Computed values

2H-WSe2 (space group P63/mmc) with Ru replacing 4.17% of the W atoms (6.7×10²⁰ cm⁻³), bulk layered crystal, periodic array of neutral dopants, at the undoped r2SCAN+rVV10 lattice, site symmetry mm2 by r2SCAN+rVV10 (remark: not checked against measurements; another form is close in energy, and other methods may prefer it) => strain along the c axis if the cell were allowed to relax -0.101 %, basal-plane strain upon cell relaxation 0.094 %, dopant-induced linear strain normalized to dopant density 0.43 Å3, calculated band gap change due to dopant-induced lattice strain alone -0.006 eV
rutile GeO2 (P42/mnm) doped with Ce on 4.17% of the Ge sites (1.5×10²¹ cm⁻³), periodic array of neutral dopants, at the undoped r2SCAN lattice, site symmetry mmm by DFT (r2SCAN) (remark: not checked against measurements; another form is close in energy, and other methods may prefer it) => strain along the c axis if the cell were allowed to relax 1.091 %, basal-plane strain upon cell relaxation 0.849 %, dopant-induced linear strain normalized to dopant density 6.23 Å3, calculated band gap change due to dopant-induced lattice strain alone -0.394 eV